{"formula": "amorphous InGaZnO4 (cooled at 270 K/ps)", "case": "O atom (bonded to 3 In; 2.24 Å from the defect) at an O vacancy holding one H (charge -1; as H on metal; the missing O was bonded to 2 In and 1 Ga; nearest metals Zn at 1.7 Å, In at 2.0 Å, In at 2.5 Å, Zn at 3.0 Å and Ga at 3.5 Å)", "xc": "LAK on r2SCAN geometries", "remark": "such values missed their lab check; a learned potential made the glass; it may ionize in a larger cell; metals trap two of the electrons, and in HSE06 such forms are almost never as stable as charge +1", "¹⁷O C_Q [MHz]": 5.22}